DFT results

| Formula | System | Theory | Remark | Shift of the vacuum level from the unmodified surface (against the potential deep in the slab) [eV] |
|---|---|---|---|---|
| (0001) surface of hexagonal La2O3, initially bare, after adsorbing 3.3 HF per square nanometre | 1.20 nm² cell | HSE06//r²SCAN+rVV10 | a rebuilt layer, which a real surface needn't reach | -1.33 |
| initially bare anatase TiO2(001), after adsorbing 3.1 HF per nm² | 1.28 nm² cell | HSE06//r²SCAN+rVV10 | a rebuilt layer, which a real surface needn't reach; the starting surface has a lower form | 0.75 |